- bcc wolfram, Al-vacancy complex, most stable configuration on the diffusion path: r2SCAN meta-GGA (remark: the same calculation in PBEsol missed its lab check) lowest principal value of the elastic dipole (positive if it expands the crystal) -15.9 eV, middle principal value of the elastic dipole (positive if it expands the crystal) -11.7 eV, highest principal value of the elastic dipole (positive if it expands the crystal) -11.7 eV
- monoclinic gallia, Cl interstitial defect, most stable configuration on the diffusion path: HSE06 hybrid DFT (remark: a rival form or path lies close; not checked against measurements) lowest principal value of the elastic dipole (positive if it expands the crystal) (charge -1, Fermi level at the valence band top) 15.0 eV, middle principal value of the elastic dipole (positive if it expands the crystal) (charge -1, Fermi level at the valence band top) 19.2 eV, highest principal value of the elastic dipole (positive if it expands the crystal) (charge -1, Fermi level at the valence band top) 24.4 eV
- low quartz (silicon dioxide), complex formed by a F interstitial defect and As substituting for Si, ground-state structure at each charge state q: HSEsol (remark: the supercell may bias an open shell's anisotropy; not checked against measurements) lowest principal value of the elastic dipole (positive if it expands the crystal) (charge +1, Fermi level at the valence band top) -1.3 eV, middle principal value of the elastic dipole (positive if it expands the crystal) (charge +1, Fermi level at the valence band top) 1.1 eV, highest principal value of the elastic dipole (positive if it expands the crystal) (charge +1, Fermi level at the valence band top) 1.7 eV
- sinoite (disilicon dinitride oxide), C substituting for N, ground-state structure at each charge state q: HSE06 hybrid DFT (remark: not checked against measurements) lowest principal value of the elastic dipole (positive if it expands the crystal) (charge +1, Fermi level at the valence band top) -0.1 eV, middle principal value of the elastic dipole (positive if it expands the crystal) (charge +1, Fermi level at the valence band top) 1.6 eV, highest principal value of the elastic dipole (positive if it expands the crystal) (charge +1, Fermi level at the valence band top) 5.6 eV
- 4H-carborundum, S substituting for Si, ground-state structure at each charge state q: DD-r2SCAN (remark: the same atoms are lower as another defect; not checked against measurements) lowest principal value of the elastic dipole (positive if it expands the crystal) (charge +1, Fermi level at the valence band top) -5.5 eV, middle principal value of the elastic dipole (positive if it expands the crystal) (charge +1, Fermi level at the valence band top) 0.6 eV, highest principal value of the elastic dipole (positive if it expands the crystal) (charge +1, Fermi level at the valence band top) 13.0 eV
- monoclinic hafnium dioxide [No. 14], complex formed by an O self-interstitial and W substituting for Hf, ground-state structure at each charge state q: DD-r2SCAN (remark: not checked against measurements) lowest principal value of the elastic dipole (positive if it expands the crystal) (charge 0) -12.6 eV, middle principal value of the elastic dipole (positive if it expands the crystal) (charge 0) -6.5 eV, highest principal value of the elastic dipole (positive if it expands the crystal) (charge 0) 3.1 eV
- θ-aluminium oxide [No. 12], complex formed by a H interstitial defect and a H interstitial defect, ground-state structure at each charge state q: r2SCAN meta-GGA (remark: not checked against measurements) lowest principal value of the elastic dipole (positive if it expands the crystal) (charge 0) 5.4 eV, middle principal value of the elastic dipole (positive if it expands the crystal) (charge 0) 6.3 eV, highest principal value of the elastic dipole (positive if it expands the crystal) (charge 0) 10.7 eV
- α-gallium(III) nitride, W substituting for Ga, ground-state structure at each charge state q: r2SCAN meta-GGA (remark: not checked against measurements) lowest principal value of the elastic dipole (positive if it expands the crystal) (charge +1, Fermi level at the valence band top) 2.7 eV, middle principal value of the elastic dipole (positive if it expands the crystal) (charge +1, Fermi level at the valence band top) 8.9 eV, highest principal value of the elastic dipole (positive if it expands the crystal) (charge +1, Fermi level at the valence band top) 8.9 eV